m-ZrO2 (-111) slab in vacuum (P21/c, 6 cation layers), with 2 H2O taken up on each face, doped with 1 La for Zr and 1 interstitial H per 44 Å² cell, dopants in the outermost cation layer
functional: r2SCAN on r2SCAN+rVV10 geometries
remark: not checked against measurements; sensitive to the arrangement of H
ΔE_vac(doped) − ΔE_vac(undoped) with ΔE_vac taken as dopant-side face minus far face: -0.68 eV

unsupported 6-cation-layer (111) slab cleaved from ferroelectric o-HfO2 (Pca21), polar axis c, with 1 × (OH⁻ added on the positive face and H⁺ added on the negative face), doped with 2 N for O and 1 O vacancy per 45 Å² cell, dopants in the outermost cation layer at the polarization's negative face
functional: r2SCAN on r2SCAN+rVV10 geometries
remark: not checked against measurements; includes a lasting rearrangement of the host; sensitive to the arrangement of H
change in the vacuum level difference across the slab relative to the undoped slab (positively polarised face minus negatively polarised face): -0.33 eV